DFT results

Ti8CuAgZn2 (space group I4/mmm) by PET-OMat-S (machine-learned potential) → transverse speed of sound in a polycrystal 2.849 km/s, elastic Debye temperature 373.4 K
CaMgTl2BrCl5 (space group P1) by PBEsol → transverse speed of sound in a polycrystal 1.524 km/s, elastic Debye temperature 170.7 K
Al<sub>2</sub>In<sub>2</sub>AsSb<sub>3</sub> (space group P-4m2) by r2SCAN → transverse speed of sound in a polycrystal 2.396 km/s, elastic Debye temperature 254.6 K
Fe<sub>2</sub>RuIrSr<sub>2</sub>Ge<sub>4</sub> (space group C222) by MACE-MPA-0 (machine-learned potential) → transverse speed of sound in a polycrystal 2.300 km/s, elastic Debye temperature 284.1 K
V<sub>2</sub>TiBaO<sub>8</sub> (space group C2/m) by PBEsol → transverse speed of sound in a polycrystal 2.763 km/s, elastic Debye temperature 369.5 K
Tl<sub>2</sub>SBr<sub>2</sub>Cl<sub>4</sub> (space group I4/mmm) by PBEsol → transverse speed of sound in a polycrystal 1.370 km/s, elastic Debye temperature 153.6 K
NaAgYInI6 (space group R3) by PBEsol → transverse speed of sound in a polycrystal 1.005 km/s, elastic Debye temperature 100.5 K
TaScLu<sub>5</sub>O<sub>12</sub> (space group P1) by MACE-MPA-0 (machine-learned potential) → transverse speed of sound in a polycrystal 2.823 km/s, elastic Debye temperature 402.3 K
Bi<sub>2</sub>Ag<sub>2</sub>Ba<sub>2</sub>SeS<sub>5</sub> (space group Pm) by PBEsol → transverse speed of sound in a polycrystal 1.934 km/s, elastic Debye temperature 217.3 K
KRb3Tl4S4 (space group P3m1) by PBEsol → transverse speed of sound in a polycrystal 1.248 km/s, elastic Debye temperature 129.7 K
Rh<sub>3</sub>Fe<sub>2</sub>MnZr<sub>6</sub> (space group Cmmm) by MACE-MPA-0 (machine-learned potential) → transverse speed of sound in a polycrystal 2.404 km/s, elastic Debye temperature 313.4 K
SnPbAg<sub>2</sub>S<sub>2</sub>Se<sub>2</sub> (space group C2) by PBEsol → transverse speed of sound in a polycrystal 1.290 km/s, elastic Debye temperature 148.4 K
LiFeI4 (space group I-4) by HSE06 → transverse speed of sound in a polycrystal 0.849 km/s, elastic Debye temperature 79.83 K
Ga<sub>2</sub>In<sub>2</sub>ScN<sub>5</sub> (space group Imm2) by PBEsol → transverse speed of sound in a polycrystal 3.193 km/s, elastic Debye temperature 447.6 K
ZnZrHfN (space group C2/m) by PET-OMat-S (machine-learned potential) → transverse speed of sound in a polycrystal 2.887 km/s, elastic Debye temperature 379.1 K
SnPb<sub>2</sub>MgSeS<sub>3</sub> (space group Pm) by MACE-MPA-0 (machine-learned potential) → transverse speed of sound in a polycrystal 1.750 km/s, elastic Debye temperature 197.8 K